DFT results

When BiInCu3Ni3 (space group Pm, no. 6) is calculated with LDA, the average volume per atom is 13.4 Å3/atom.